DFT results

With vdW-DF-C09, we obtain for Sr2RuNbO6 [P4/mmm] (remark: doubtful: it includes the strain energy of another functional's geometry) an energy of formation of -2.75 eV/atom.
Calculations on Mo2NbRu [Fm-3m] with PBEsol yield an energy of formation of 0.08 eV/atom.
Calculations on Pb4S2SeTe [Pm] with LDA (remark: doubtful: it includes the strain energy of another functional's geometry) yield an energy of formation of -0.44 eV/atom.
With PBE, we obtain for BeCd3Se2Te2 [P3m1] an energy of formation of -0.40 eV/atom.
Calculations on Ca2O6SnZr [Amm2] with PBE (remark: doubtful: it includes the strain energy of another functional's geometry) yield an energy of formation of -2.64 eV/atom.
With LAK, we obtain for Bi3N8V3 [Pm] (remark: doubtful: it includes the strain energy of another functional's geometry) an energy of formation of -0.15 eV/atom.
Calculations on Co2CuNb [P4/mmm] with SevenNet-0 (machine-learned potential) (remark: doubtful: it relaxed to a cell whose proportions differ from the given one's by over 8%) yield an energy of formation of 0.03 eV/atom.
With SevenNet-0 (machine-learned potential), we obtain for HfO9Pb3Ti2 [Cmm2] an energy of formation of -2.44 eV/atom.